{"compound": "TaN", "space_group": "P-62m", "system": "S_{i}, other low-energy position, S in place of a host N pushed off-site, S neighbors Ta ×5 and N ×3, S offset 0.20 Å from the nearest regular N lattice site", "method": "r²SCAN", "shortest S-Ta distance [Å]": 2.21, "shortest S-N distance [Å]": 2.51}